{"compound": "non-crystalline InGaZnO4", "system": "O atom (bonded to 2 In, 1 Ga and 1 Zn; 3.99 Å from the defect) at interstitial H (charge +1; as a hydroxyl; nearest metals In at 2.5 Å, In at 2.7 Å, In at 2.7 Å, Ga at 2.7 Å and Ga at 2.8 Å)", "method": "HSE06 on r²SCAN geometries", "remark": "such values missed their lab check; a learned potential made the glass", "C_Q(¹⁷O) [MHz]": -2.65}